Calculated properties

Q: What does LDA give for the (100) surface of RhCo (Pmmn) (9.1 Å film)?
A: The surface energy is 3.07 J/m².

Task: estimate the Stillinger-Weber (force field) result for a (11-20)-oriented surface of wurtzite CdS (6.2 Å thick layer).
Answer: surface energy 0.92 J/m²

Q: What does rev-vdW-DF2 give for a (100)-oriented surface of BaAl2Te4 (#97) (4.2 Å thick layer)?
A: The electron affinity is 3.30 eV.

Task: estimate the PBEsol result for substitutional Se on the Sb site in Al3As2Sb (#8) (1 out of 5).
Answer: lattice constant a 7.098 Å, lattice constant b 12.34 Å, lattice constant c 4.110 Å, mean distance from the doped site to its 4 nearest neighbours 2.572 Å and change in volume per atom -1.659 %

Q: What does r2SCAN+rVV10 give for a (11-20)-oriented surface of NaCrSe2 (#166) (7.4 Å thick layer)?
A: The net moment is 0.75 μB per atom.

Task: estimate the PBE+D3(BJ) result for a two-dimensional (2D) nanosheet of SnO (#31) (2 layers thick).
Answer: cleavage energy 0.41 J/m²

Q: What does PBEsol give for a neutral O vacancy in CuCrO2 (#12) (vs. pure elements, 32 atoms/cell)?
A: The defect formation energy is 4.60 eV.

Q: What does rSCAN give for a (11-20)-oriented surface of wurtzite BeSe (14.6 Å thick layer) (remark: doubtful: it includes the strain energy of another functional's geometry)?
A: The surface energy is 0.49 J/m².